crystal	case	theory	result
the 180° domain wall on (21-30) in wurtzite LiI	an IDB* with a kink every 2½ cells, whose step moves those kinks	r2SCAN+rVV10	d$_{mean}$(Li) inside a domain 2.752 Å; avg. Li bond length, DW region 2.753 Å; mean bond length of Li at the moving wall's transition state 2.747 Å
180° domain wall on (10$\bar{1}$0) in R3c LiNbO$_{3}$	X-wall configuration, biaxial strain η = +2% in the plane perpendicular to the spontaneous polarization	r2SCAN+rVV10	d$_{mean}$(Li) inside a domain 2.173 Å; d$_{mean}$(Nb) inside a domain 2.009 Å; avg. Li bond length, DW region 2.197 Å; avg. Nb bond length, DW region 1.999 Å; mean bond length of Li at the moving wall's transition state 2.188 Å; mean bond length of Nb at the moving wall's transition state 1.995 Å